Simulation summary

H-covered AlN(0001), neutral Sb atom on N's site, H on three top atoms in four, 1.00 nm² cell by r²SCAN+rVV10 (remark: this method missed its lab check; includes a rearrangement of the surface) -> segregation energy from the sixth atomic layer to the fourth atomic layer (negative if favourable) -0.91 eV